Calculated properties

At the transition-state theory on ωB97M-V//r²SCAN+rVV10 level, the reaction [C4H9O3P]H* + MoO2Cl2 → [C4H9O3P]MoOCl2(OH)* at a full inhibitor layer of butylphosphonic acid (bound by BuPO3H2 + OH* → PC4H10O3* + H2O; 5.4 per nm²) on amorphous Al2O3 film surface with an areal OH density of 7.2/nm² (1.11 nm² surface unit cell, gas-phase pressure of 10 Pa) (remark: not checked against measurements; an unconfirmed saddle; one patch of a glass that a learned potential made; the reference layer relaxed to a lower form; the slab has a lower form; with estimated vibrations) shows an Arrhenius activation energy of the reaction from the adsorbed state at 400 °C of 1.45 eV, a lg(k/s⁻¹) for the reaction starting from the adsorbed state, 400 °C of 1.5, a log10 of the reverse rate constant in s⁻¹ at 400 °C of 6.1 and a log10(r_fwd / s⁻¹) per site at 400 °C, reverse reaction neglected of -7.9.

According to transition-state theory on rev-vdW-DF2//r²SCAN+rVV10, the reaction tBuCOOH → O2CtBu* + H* (by O-H scission; tBuCOOH = pivalic acid) on Cu (111), bare (0.88 nm² surface unit cell, gas-phase pressure of 10 Pa) (remark: this method missed its lab check on sticking probabilities) has an Arrhenius activation energy of the reaction from the adsorbed state at 250 °C of 0.54 eV, a lg(k/s⁻¹) for the reaction starting from the adsorbed state, 250 °C of 7.7, a log10 of the reverse rate constant in s⁻¹ at 250 °C of 4.6 and a log10 of the reaction probability at 250 °C of -4.3.

At the transition-state theory on rev-vdW-DF2//r²SCAN+rVV10 level, the reaction C-H* + RuO4 → C-(RuO4·H)* at a full inhibitor layer of butyltrihydroxysilane (bound by Si(nBu)(OH)3 → SiC4H11O3* + H*; 2.8 per nm²), less one molecule per cell, on methylated a-SiO2 (SiOCH model) with 2.8 Si-CH3 and 1.4 OH per nm² (1.45 nm² surface unit cell, gas-phase pressure of 10 Pa) (remark: not checked against measurements; one patch of a glass that a learned potential made; the slab may have a lower form; with estimated vibrations) shows an Arrhenius activation energy of the reaction from the adsorbed state at 250 °C of 1.12 eV, a lg(k/s⁻¹) for the reaction starting from the adsorbed state, 250 °C of -0.2, a log10 of the reverse rate constant in s⁻¹ at 250 °C of -0.4 and a log10 of the reaction probability at 250 °C of -10.8.

At the transition-state theory on HSE06-D3(BJ)//r²SCAN+rVV10 level, the reaction O-H* + AlMe3 → O-AlMe2* + CH4 (AlMe3 = trimethylaluminium) on amorphous HfO2 with 6.7 OH per nm² (1.19 nm² cell, gas at 10 Pa) (remark: r2SCAN+rVV10 missed its lab check on sticking probabilities; one patch of a glass that a learned potential made) shows an Arrhenius activation energy of the reaction from the adsorbed state at 250 °C of 0.38 eV, a lg(k/s⁻¹) for the reaction starting from the adsorbed state, 250 °C of 9.5, a log10 of the reverse rate constant in s⁻¹ at 250 °C of -8.2 and a log10 of the reaction probability at 250 °C of 0.0.

According to transition-state theory on optB88-vdW//r²SCAN+rVV10, the reaction CH3O3S* + H2 → MeSO3H + H* at a full inhibitor layer of methanesulfonic acid (bound by MeSO3H + NH2* → CH3SO3* + NH3; 3.4 per nm²) on amorphous Si3N4 with 4.3 NH2 and 4.3 NH per 100 Å² of surface (1.16 nm² surface unit cell, gas-phase pressure of 10 Pa) (remark: r2SCAN+rVV10 missed its lab check on layers' densities and losses; its edge-sharing tetrahedra may be unusually reactive; one patch of a glass that a learned potential made; the slab has a lower form) has an Arrhenius activation energy of the reaction from the adsorbed state at 250 °C of 2.22 eV, a lg(k/s⁻¹) for the reaction starting from the adsorbed state, 250 °C of -11.8, a log10 of the reverse rate constant in s⁻¹ at 250 °C of 0.4, a kB T² d ln k_des/dT for the gaseous product at 250 °C of 0.65 eV, a log10(k_des/s⁻¹) of the gaseous product at 250 °C of 9.8 and a log10 of the reaction probability at 250 °C of -24.4.

At the transition-state theory on rev-vdW-DF2//r²SCAN+rVV10 level, the reaction Hf(NEtMe)4 → C12H31HfN4* + H* (by C-H scission; Hf(NEtMe)4 = tetrakis(ethylmethylamido)hafnium) at a full inhibitor layer of (dimethylamino)trimethylsilane (bound by SiMe3(NMe2) → SiC5H14N* + ½ H2; 2.0 per nm²) on W (110), bare (1.48 nm² surface unit cell, gas-phase pressure of 10 Pa) (remark: not checked against measurements; its electronic state is in doubt; the inhibitors move aside, over an unknown barrier; with estimated vibrations) shows an Arrhenius activation energy of the reaction from the adsorbed state at 250 °C of 1.23 eV and a lg(k/s⁻¹) for the reaction starting from the adsorbed state, 250 °C of -2.5.

According to transition-state theory on rev-vdW-DF2//r²SCAN+rVV10, the reaction [C5H7O2]* + Ru(C6H6)(chd) → [C5H7O2]Ru(C6H6)* + chd (Ru(C6H6)(chd) = (benzene)(1,3-cyclohexadiene)ruthenium) at a full inhibitor layer of acetylacetone (enol) (bound by Hacac → C5H7O2* + ½ H2; 3.4 per nm²) on bare (100) face of TiN (1.78 nm² surface unit cell, gas-phase pressure of 10 Pa) (remark: not checked against measurements; from a constrained structure, not a true saddle; its electronic state is in doubt; with estimated vibrations) has an Arrhenius activation energy of the reaction from the adsorbed state at 250 °C of 5.47 eV and a lg(k/s⁻¹) for the reaction starting from the adsorbed state, 250 °C of -39.7.

According to transition-state theory on optB88-vdW//r²SCAN+rVV10, the reaction C6H9* + H2 → hexyne + H* at a full inhibitor layer of 3-hexyne (bound by hexyne → C6H9* + ½ H2; 3.3 per nm²) on Mo (110), bare (1.54 nm² surface unit cell, gas-phase pressure of 10 Pa) (remark: r2SCAN+rVV10 missed its lab check on layers' densities and losses; a lower path may exist; the reference surface relaxed to a lower form; the saddle covers only part of the step; the saddle may be that of another motion; the top comes before the co-reactant splits) has an Arrhenius activation energy of the reaction from the adsorbed state at 250 °C of 0.53 eV, a lg(k/s⁻¹) for the reaction starting from the adsorbed state, 250 °C of 8.4, a log10 of the reverse rate constant in s⁻¹ at 250 °C of 1.1 and a log10 of the reaction probability at 250 °C of -12.6.

At the transition-state theory on optB88-vdW//r²SCAN+rVV10 level, the reaction TiCl4 → TiCl4* (between the inhibitors) at a full inhibitor layer of bis(dimethylamino)dimethylsilane (bound by SiMe2(NMe2)2 → SiC6H17N2* + ½ H2; 1.9 per nm²) on Ru (0001), bare (1.57 nm² surface unit cell, gas-phase pressure of 10 Pa) (remark: not checked against measurements; from a constrained structure, not a true saddle; the adsorbed precursor is ionized, so this holds only at about one per cell; the inhibitors move aside, over an unknown barrier; the top may be a constrained point on the way into the layer; with estimated vibrations) shows an Arrhenius activation energy of the reaction from the adsorbed state at 250 °C of 0.41 eV and a lg(k/s⁻¹) for the reaction starting from the adsorbed state, 250 °C of 9.1.

At the transition-state theory on rev-vdW-DF2//r²SCAN+rVV10 level, the reaction [C4H10O3P]H* + MoO2Cl2 → [C4H10O3P]MoO2Cl* + HCl at a full inhibitor layer of butylphosphonic acid (bound by BuPO3H2 + OH* → PC4H10O3* + H2O; 4.5 per nm²) on hydroxylated m-ZrO2(-111) surface (4.5 bridging OH/nm²) (1.33 nm² surface unit cell, gas-phase pressure of 10 Pa) (remark: not checked against measurements; an unconfirmed saddle; the reference layer relaxed to a lower form; with estimated vibrations) shows an Arrhenius activation energy of the reaction from the adsorbed state at 400 °C of 0.84 eV, a lg(k/s⁻¹) for the reaction starting from the adsorbed state, 400 °C of 6.2 and a log10 of the reaction probability at 400 °C of -8.0.